Q: What does PBE0 give for S at the Te position (site 4 of 6) in rhombohedral Zn$_{7}$SeTe$_{6}$ (R3m, rhombohedral) (1 out of 18)?
A: The theoretical widest gap near the Fermi level is 2.351 eV and the theoretical gap between filled and empty levels is 2.351 eV.

Q: What does GGA-PBEsol give for a neutral Te vacancy (site 3 of 5) in tetragonal La$_{4}$SbTe$_{7}$ (P-4m2, tetragonal) (24-atom simulation cell, with respect to the elemental phases) (remark: doubtful)?
A: The formation energy is 0.5 eV.

Task: estimate the HSE result for Fe at the In position in cubic Pd$_{3}$In (Pm-3m, cubic) (1 out of 8).
Answer: density of states within about 0.4 eV of the Fermi level 0.531 states/eV per atom, spin polarisation near the Fermi level -8.54 %, net spin moment of the cell 4.284 μB and largest spin moment on one atom 3.885 μB

Q: What does GGA-PBEsol give for a (001)-oriented surface of cubic PdBiAs (P2$_{1}$3, cubic) (12.7 Å thick film)?
A: The density of states within about 0.2 eV of the Fermi level is 0.406 states/eV per atom.

Q: What does BEEF-vdW give for the (0001) surface of Cu2Sn3 (P63/mmc) (6.3 Å film)?
A: The surface energy is 0.6 J/m².

Q: What does r²SCAN give for monoclinic IrRhPt$_{4}$Al$_{8}$ (P2/m, monoclinic)?
A: The density of states within about 0.4 eV of the Fermi level is 0.143 states/eV per atom and the energy of mixing from RhPt2Al4 and IrPt2Al4 in the R-3m structure is 0.395 meV/atom.

Q: What does r²SCAN give for orthorhombic Zr$_{2}$TiGeO$_{8}$ (Cmm2, orthorhombic)?
A: The theoretical widest gap near the Fermi level is 2.614 eV and the theoretical gap between filled and empty levels is 2.614 eV.

Task: estimate the GGA-PBEsol result for ScAgTiSe4 (Imma, No. 74).
Answer: volume 23 Å³ per atom

Task: estimate the r²SCAN+SOC result for Sn at the Ge position in alpha-germanium monotelluride (1 out of 27) (remark: doubtful: it includes the strain energy of another functional's geometry).
Answer: substitution energy -0.3 eV

Task: estimate the MACE-MPA-0 (machine-learned potential) result for a neutral Si vacancy (site 7 of 8) in orthorhombic GeSi$_{11}$ (Fmm2, orthorhombic) (36-atom supercell, Ge-rich conditions) (remark: doubtful).
Answer: formation energy 2.5 eV

Task: estimate the HSE result for hexagonal TiAg$_{2}$ (P6/mmm, hexagonal).
Answer: theoretical band gap 0.0 eV

Task: estimate the GGA-PBEsol result for Se substituting for Br (next to 2 Ca) in Rb2CaBr4 (C2/m) (1 in 20).
Answer: net spin moment of the cell 1 μB

Q: What does LDA give for a (100)-oriented surface of monoclinic hafnium dioxide (C2/m, monoclinic) (10.3 Å thick film) (remark: doubtful: it includes the strain energy of another functional's geometry)?
A: The surface energy is 1.3 J/m².

Task: estimate the GGA-PBEsol result for a (100)-oriented surface of tetragonal TbNiSb$_{2}$ (P4/nmm, tetragonal) (8.6 Å thick film).
Answer: surface energy 1.0 J/m²

Task: estimate the r²SCAN+rVV10 result for a (010)-oriented surface of orthorhombic BaBi$_{2}$O$_{6}$ (Fddd, orthorhombic) (8.1 Å thick film).
Answer: ionization potential 6.7 eV

Q: What does PET-OMat-S (machine-learned potential) give for a neutral Se-on-Zn antisite (site 4 of 5) in Hg3Zn5S3Se5 (P3m1) (48-atom cell, from the pure elements)?
A: The formation energy is 2.8 eV.

Task: estimate the HSE result for tetragonal copper aluminium diselenide (P4$_{2}$/m, tetragonal).
Answer: lattice constant a 6.103 Å and lattice constant c 6.180 Å

Task: estimate the GGA-PBEsol result for a (10-10)-oriented surface of hexagonal Ta$_{2}$PdAl$_{3}$ (P6$_{3}$/mmc, hexagonal) (13.4 Å thick film).
Answer: theoretical band gap 0.0 eV

Q: What does r²SCAN give for the (010) surface of K2CaSn2S4 (C2/m) (8.1 Å film)?
A: The electron affinity is 3.1 eV.

Q: What does GGA-PBEsol give for a neutral B vacancy in monoclinic RaCuB$_{2}$O$_{5}$ (C2, monoclinic) (27-atom simulation cell, with respect to the elemental phases)?
A: The formation energy is 8.8 eV.

Task: estimate the PBEsol+SOC result for tetragonal GdDyV$_{2}$O$_{8}$ (I-4m2, tetragonal).
Answer: net magnetic moment 1.0 μB per atom

Q: What does r²SCAN+rVV10 give for neutral antisite Nb on the Ta sublattice in tetragonal TaNbW$_{6}$ (P4/mmm, tetragonal) (simulation box of 32 atoms)?
A: The density of states within about 0.4 eV of the Fermi level is 0.386 states/eV per atom.

Q: What does PET-OMat-S (machine-learned potential) give for neutral interstitial H in orthorhombic Ca$_{2}$GaAl (Cmcm, orthorhombic) (32-atom simulation cell, with respect to the elemental phases)?
A: The formation energy is -0.3 eV.

Q: What does PET-MAD-S 1.6 (machine-learned potential) give for Ca substituting for Ba (14-fold site) in Ba5SnGe2 (Fmmm) (1 in 20)?
A: The substitution energy is 0.1 eV.